When Ag7BiC32N24 in Cm is calculated with HSE06, the calculated band gap Eg is 1.51 eV.
We ran HSE06 on Ge11Si6 in Imm2 and found that its calculated band gap Eg is 1.47 eV.
When In2Se2S in I41md is calculated with DD-r2SCANH with spin-orbit coupling, the calculated band gap Eg is 2.92 eV.
When Ni3Pd in P2/m is calculated with r2SCAN, the calculated band gap Eg is 0.00 eV.
When Mg4Mo2O9 in P-3c1 (treated as non-magnetic) is calculated with r2SCAN+U, the calculated band gap Eg is 0.96 eV.
When Cu12Cd6Sn5MoTe18Se5Br in P1 is calculated with HSE06, the calculated band gap Eg is 0.45 eV.
When Al2GeSe in Pna21 is calculated with HSE06, the calculated band gap Eg is 1.96 eV.
We ran an optimally tuned hybrid with spin-orbit coupling on RbCuHfSeS2 in Cmcm and found that its calculated band gap Eg is 1.74 eV.
We ran HSE06 on CuGa3P2Se2 in P-4m2 and found that its calculated band gap Eg is 1.55 eV.
We ran HSE06 on C6Cl6 in P21/c and found that its calculated band gap Eg is 4.45 eV.
When Lu2MgGeO6 in P21/c is calculated with HSE06, the calculated band gap Eg is 6.56 eV.
When PbSi2O5 in P21/c is calculated with HSE06, the calculated band gap Eg is 4.98 eV.